First-principles data

Calculations on NaCd6F12 (space group R-3) with DFT-r2SCAN yield a Bader volume averaged over Na sites of 8.1 Å3, a Bader volume averaged over Cd sites of 15.4 Å3 and a Bader volume averaged over F sites of 14.4 Å3.